r²SCAN predicts that Ga2SnTe4 [Cccm] has a r2SCAN gap without SOC of 0.83 eV.